{"formula": "monoclinic Pb3Zr2TiO9", "sg": "Cm", "case": "conduction-band electrons", "xc": "r²SCAN with spin–orbit coupling", "Seebeck coefficient at 300 K (doping 1e+18 per cm³) [μV/K]": -422, "Seebeck coefficient at 300 K (doping 1e+19 per cm³) [μV/K]": -240, "Seebeck coefficient at 300 K (doping 1e+20 per cm³) [μV/K]": -149, "Seebeck coefficient at 300 K (doping 1e+21 per cm³) [μV/K]": -82}
{"formula": "YPd2Bi", "sg": "Fm-3m", "case": "holes", "xc": "r²SCAN with spin–orbit coupling", "remark": "The undoped crystal's own electrons and holes change the coefficient by 10 μV/K or more up to 10²¹ per cm³ at 300 K, up to 10²¹ at 600 K and up to 10²¹ at 900 K, and the second set's often at heavier doping and lower temperature too. Those values hang on the overlap, and on giving electrons and holes the same relaxation time. HSE06 gives these bands no gap", "Seebeck coefficient at 300 K (doping 1e+18 per cm³) [μV/K]": 4, "Seebeck coefficient at 300 K (doping 1e+19 per cm³) [μV/K]": 4, "Seebeck coefficient at 300 K (doping 1e+20 per cm³) [μV/K]": 5, "Seebeck coefficient at 300 K (doping 1e+21 per cm³) [μV/K]": 14}
{"formula": "MgSiAsP", "sg": "I212121", "case": "holes", "xc": "r²SCAN with spin–orbit coupling", "Seebeck coefficient at 300 K (doping 1e+18 per cm³) [μV/K]": 415, "Seebeck coefficient at 300 K (doping 1e+19 per cm³) [μV/K]": 238, "Seebeck coefficient at 300 K (doping 1e+20 per cm³) [μV/K]": 144, "Seebeck coefficient at 300 K (doping 1e+21 per cm³) [μV/K]": 83}
{"formula": "6H-cadmium iodide", "sg": "P-3m1", "case": "p-type conduction", "xc": "r²SCAN with spin–orbit coupling", "Seebeck coefficient at 300 K (doping 1e+18 per cm³) [μV/K]": 525, "Seebeck coefficient at 300 K (doping 1e+19 per cm³) [μV/K]": 333, "Seebeck coefficient at 300 K (doping 1e+20 per cm³) [μV/K]": 186, "Seebeck coefficient at 300 K (doping 1e+21 per cm³) [μV/K]": 95}
{"formula": "Ag2ZnSnS4", "sg": "I-4", "case": "holes", "xc": "HSE06 with spin–orbit coupling", "Seebeck coefficient at 300 K (doping 1e+18 per cm³) [μV/K]": 498, "Seebeck coefficient at 300 K (doping 1e+19 per cm³) [μV/K]": 308, "Seebeck coefficient at 300 K (doping 1e+20 per cm³) [μV/K]": 160, "Seebeck coefficient at 300 K (doping 1e+21 per cm³) [μV/K]": 68}
{"formula": "monoclinic BaCl2·2H2O", "sg": "P21/c", "case": "p-type conduction", "xc": "r²SCAN with spin–orbit coupling", "remark": "The holes are so heavy that they may hop rather than move in bands, which the calculation assumes", "Seebeck coefficient at 300 K (doping 1e+18 per cm³) [μV/K]": 673, "Seebeck coefficient at 300 K (doping 1e+19 per cm³) [μV/K]": 476, "Seebeck coefficient at 300 K (doping 1e+20 per cm³) [μV/K]": 283, "Seebeck coefficient at 300 K (doping 1e+21 per cm³) [μV/K]": 117}
{"formula": "hexagonal HoCuGe", "sg": "P63/mmc", "case": "conduction-band electrons", "xc": "r²SCAN with spin–orbit coupling", "remark": "The undoped crystal's own electrons and holes change the coefficient by 10 μV/K or more up to 10²¹ per cm³ at 300 K, up to 10²¹ at 600 K and up to 10²¹ at 900 K, and the second set's often at heavier doping and lower temperature too. Those values hang on the overlap, and on giving electrons and holes the same relaxation time. r2SCAN can close a real gap. In the DFT code and without spin-orbit coupling, HSE06 gives these bands no gap", "Seebeck coefficient at 300 K (doping 1e+18 per cm³) [μV/K]": -13, "Seebeck coefficient at 300 K (doping 1e+19 per cm³) [μV/K]": -13, "Seebeck coefficient at 300 K (doping 1e+20 per cm³) [μV/K]": -13, "Seebeck coefficient at 300 K (doping 1e+21 per cm³) [μV/K]": -15}
{"formula": "tetragonal bismuth oxytelluride", "sg": "I4/mmm", "case": "p-type conduction", "xc": "r²SCAN with spin–orbit coupling", "remark": "The undoped crystal's own electrons and holes change the coefficient by 10 μV/K or more up to 10²⁰ per cm³ at 300 K, up to 10²⁰ at 600 K and up to 10²⁰ at 900 K, and the second set's often at heavier doping and lower temperature too. Those values, of which some even have their sign reversed, hang on the overlap, and on giving electrons and holes the same relaxation time. r2SCAN can close a real gap. HSE06 gives these bands a gap of 0.05 eV", "Seebeck coefficient at 300 K (doping 1e+18 per cm³) [μV/K]": 19, "Seebeck coefficient at 300 K (doping 1e+19 per cm³) [μV/K]": 30, "Seebeck coefficient at 300 K (doping 1e+20 per cm³) [μV/K]": 84, "Seebeck coefficient at 300 K (doping 1e+21 per cm³) [μV/K]": 30}